Simulation summary

Within rev-vdW-DF2, the reaction of adsorbed Ru(CH2CHCH2) with adsorbed O to give adsorbed Ru and adsorbed CH2CHCH2O on the (0001) surface of ruthenium (remark: the saddle is only one stage's, and another may be higher; DFT didn't follow the whole path) is found to have a Ru-C distance in the transition state (breaking bond) of 3.04 Å, a C-O distance in the transition state (forming bond) of 1.45 Å, a magnitude of the transition state's imaginary frequency (rigid slab) of 61 cm-1, a net Bader charge on the adsorbate in the transition state of -0.54 e and a zero-point correction to the forward barrier of 0.03 eV.